{"formula": "BaPdO₂", "sg": "No. 63", "xc": "HSE", "calculated lowest direct bandgap [eV]": 2.49}
{"formula": "TiVRe2", "sg": "Fm-3m", "xc": "r²SCAN, quasi-harmonic to first order", "direction-averaged linear expansion coefficient αL(300 K) computed with the r2SCAN functional [ppm/K]": 5.4, "mean linear CTE (300–1000 K, r2SCAN) [ppm/K]": 5.8, "average Grüneisen parameter at 300 K (r2SCAN)": 1.64}
{"formula": "W₂Si", "sg": "No. 140", "xc": "PBEsol with the coupling to phonons", "electronic heat capacity coefficient γel [mJ/(mol K²)]": 6.00}
{"formula": "K₂HgBi", "sg": "No. 139", "xc": "r²SCAN", "net magnetic moment μ [μB/atom]": 0.0}
{"formula": "CaOsB", "sg": "P4/nmm", "case": "wavelength: 1000, thickness: 10", "xc": "r²SCAN, from the optical spectrum", "conduction-electron plasma energy [eV]": 3.85}
{"formula": "RbHClF", "sg": "Pmc21", "xc": "r²SCAN", "incompressibility [GPa]": 15}
{"formula": "Cs2BrCl5", "sg": "P21/m", "xc": "r²SCAN", "electronic dielectric permittivity εel (r2SCAN meta-GGA)": 3.06}
{"formula": "MgTe", "sg": "Fm-3m", "xc": "r²SCAN+rVV10", "average electron effective mass [m₀]": 0.24}
{"formula": "SiOTe", "sg": "No. 36", "xc": "r²SCAN+rVV10", "enthalpy of formation [eV atom⁻¹]": -1.4}
{"formula": "PbF₂", "sg": "No. 225", "xc": "HSE", "enthalpy of formation [eV atom⁻¹]": -2.4, "observed": "formation enthalpy -676.13 kJ/mol (beta)"}
{"formula": "KAgO₂", "sg": "No. 63", "xc": "r²SCAN", "crystallographic density Dx [g/cc]": 3.98, "energy relative to competing phases [meV atom⁻¹]": 8, "atomisation energy per atom [eV atom⁻¹]": 3.13}
{"formula": "K2(ClF4)(HF2)", "sg": "C2/m", "xc": "HSE", "volume [A^3/atom]": 18}
{"formula": "LaOI", "sg": "No. 129", "xc": "r²SCAN", "highest Γ-point phonon frequency without LO–TO splitting [cm-1]": 464, "wavenumber of the most intense Raman band in the 120–400 cm⁻¹ region [cm-1]": 305, "absolute Raman efficiency of the dominant line in the 120–400 cm⁻¹ window [10⁻⁹ per cm and steradian]": 128.2, "total Raman scattering efficiency in the 120–400 cm⁻¹ range (excluding LO modes) [10⁻⁹ per cm and steradian]": 138.8, "area of the dominant Raman band in the 120–400 cm⁻¹ window normalised to the whole-spectrum area [%]": 18}
{"formula": "AlTiTaO6", "sg": "P312", "xc": "r²SCAN", "enthalpy of formation [eV atom⁻¹]": -3.2}
{"formula": "KIn₂C₄", "sg": "No. 191", "xc": "r²SCAN+rVV10", "crystallographic density Dx [g/cc]": 3.78, "energy relative to competing phases [meV atom⁻¹]": 38, "atomisation energy per atom [eV atom⁻¹]": 5.37, "density of states at the Fermi level [per eV per atom]": 0.28}
{"formula": "CaYOs₄", "sg": "No. 216", "xc": "r²SCAN", "crystallographic density Dx [g/cc]": 13.76, "energy relative to competing phases [meV atom⁻¹]": 86, "atomisation energy per atom [eV atom⁻¹]": 6.52, "density of states at the Fermi level [per eV per atom]": 0.96}
{"formula": "LiRhSeS", "sg": "No. 164", "xc": "r²SCANh", "volume [A^3/atom]": 17}
{"formula": "EuTe₂", "sg": "No. 129", "xc": "r²SCAN+rVV10", "volume [A^3/atom]": 31}
{"formula": "KCaI₂Br", "sg": "No. 63", "xc": "DD-RSH-CAM with spin-orbit coupling", "calculated Eg [eV]": 5.9}
{"formula": "PbAc₂Th₂O₆", "sg": "No. 139", "xc": "GGA-PBEsol", "enthalpy of formation [eV atom⁻¹]": -3.3}
{"formula": "LaPdSn", "sg": "P-62m", "xc": "r²SCAN", "volume [A^3/atom]": 24}
{"formula": "Li2CaBi2", "sg": "I4/mmm", "xc": "r²SCAN+rVV10", "volume [A^3/atom]": 26}
{"formula": "BaNi₂Si", "sg": "No. 194", "xc": "GGA-PBEsol", "line resistivity at 8 nm linewidth and 300 K (square cross-section) [μΩ·cm]": 21.5}
{"formula": "GaAlSb2", "sg": "Pmc21", "xc": "r²SCAN+rVV10", "average electron effective mass [m₀]": 0.16}
{"formula": "LiIr₂Ga", "sg": "No. 225", "xc": "r²SCAN", "transport spin polarization (negative if minority spins dominate) [%]": 0.0, "minimum plasma energy ħω_p over all directions [eV]": 8.46, "maximum directional plasma frequency ωp,max [eV]": 8.46, "resistivity–mean free path product [10⁻¹⁶ Ω m²]": 5.5, "minimum ρλ over the transport axes [10⁻¹⁶ Ω m²]": 5.5, "ρ0λ along the worst transport axis [10⁻¹⁶ Ω m²]": 5.5}
{"formula": "Ti₄MoSb", "sg": "No. 123", "xc": "r²SCAN", "crystallographic density Dx [g/cc]": 6.58, "atomisation energy per atom [eV atom⁻¹]": 4.70, "density of states at the Fermi level [per eV per atom]": 1.125}
{"formula": "KNbB2O6", "sg": "Cm", "xc": "r²SCAN+rVV10", "remark": "without LO-TO splitting", "top zone-centre optical mode [cm-1]": 1361}
{"formula": "Ba2ZrS4", "sg": "I4/mmm", "xc": "r²SCAN", "remark": "or more", "maximum directional electron effective mass [m₀]": 50}
{"formula": "Hg₂AsP₂Br", "sg": "No. 15", "xc": "r²SCAN+rVV10", "volume [A^3/atom]": 24}
{"formula": "rock-salt InSe", "sg": "Fm-3m", "xc": "phonons alone in PBEsol, at 300 K", "electron λ_mfp(300 K) [nm]": 3.0}
{"formula": "BiGaO₃", "sg": "No. 161", "xc": "r²SCAN", "hydrostatic charge constant (dh) [pC/N]": 27.6, "minimum principal piezoelectric strain coefficient for a field along the polar axis [pC/N]": 5.5, "largest shear component of the piezoelectric tensor dij [pC/N]": 372.6, "largest squared coupling factor of the thickness-shear mode [%]": 74.4}
{"formula": "ReRhPt", "sg": "Pnma", "xc": "a learned potential, quasi-harmonic to first order, on a structure that the potential relaxed and DFT didn't", "average linear thermal expansion coefficient at 300 K (machine-learning potential) [ppm/K]": 6.8, "mean αL (ML potential, 300–1000 K) [ppm/K]": 7.0, "average Grüneisen parameter at 300 K from a machine-learning potential": 2.41, "MLIP-predicted isochoric thermal pressure coefficient at 300 K [MPa/K]": 6.66, "axial thermal expansivity along a at T = 300 K using a machine-learned force field [ppm/K]": 8.6, "b-axis CTE at 300 K (ML potential) [ppm/K]": 5.9}